Simulation summary

r²SCAN gives a V_Si–H complex near the interface of HfO2 on Si(001) (3.1 Å into the Si from interface 1, the upper (001) face of Si against HfO2) (remark: one site in one model; includes a wider rearrangement of the stack; not checked against measurements) a binding energy (positive if bound) relative to interstitial H 7.9 Å into the Si (Fermi level at the CBM of Si) of 2.19 eV.